DFT results

Compound & Space group & Functional & n(B 2p) per atom summed over filled states & Band center ε_2p − E$_F$ of occupied B states [eV] \\
\hline
B$_2$Co$_3$Gd & P6/mmm & r²SCAN & 2.6 & -3.84 \\